| compound | symmetry | system | functional | remark | surface energy [J m-2] |
|---|---|---|---|---|---|
| ZrNbMn4 | R3m | (0001) surface plane | r²SCAN+rVV10 | - | 2.36 |
| CuZnSiPSe2 | I-42d | (103) surface plane | r²SCAN+rVV10 | may be polar | 0.79 |
| copper niobium sulfide | I-4 | (100) surface plane | r²SCAN | - | 0.56 |
| NbPO5 | C2 | (001) surface | r²SCAN | may be polar | 0.38 |
| potassium yttrium pyrophosphate | P21/c | (001) surface plane | r²SCAN+rVV10 | - | 0.55 |
| InNb2O6 | C2/m | (001) surface | r²SCAN | - | 0.46 |
| B2 VRu | Pm-3m | (211) surface | r²SCAN | - | 2.70 |
| Mn2CuAl | Fm-3m | (211) surface | r²SCAN | - | 1.70 |
| Cu2CdSiTe2Se2 | Fmm2 | (100) surface plane | r²SCAN | - | 0.49 |
| V8WGe | I41/a | (301) surface | r²SCAN | - | 2.85 |
| LiBiSe2 | Fd-3m | (210) surface | r²SCAN+rVV10 | - | 0.54 |
| LiIn4GeBi3 | P-43m | (321) surface plane | r²SCAN+rVV10 | - | 0.57 |
| Mn3Co4Ge6 | Cmm2 | (010) surface plane | r²SCAN | - | 1.45 |
| Ti2Pd2In | P4/mbm | (201) surface plane | r²SCAN | - | 1.51 |
| Fr2NaBiBr6 | Fm-3m | (100) surface plane | r²SCAN | - | 0.18 |
| Ti4MnIn2Al | P4/mmm | (111) surface plane | r²SCAN | - | 1.58 |